{"compound": "low-density a-InGaZnO₄ model with ρ = 5.24 g·cm⁻³", "system": "O atom (bonded to 2 In and 2 Ga at 1.86 to 2.42 Å), defect-free, quenched sample 2", "method": "r2SCAN", "remark": "such values missed their lab check; a learned potential made the glass; the sign means little, as η is near 1", "¹⁷O quadrupolar coupling constant C_Q [MHz]": 2.66, "electric-field-gradient (EFG) asymmetry η": 1}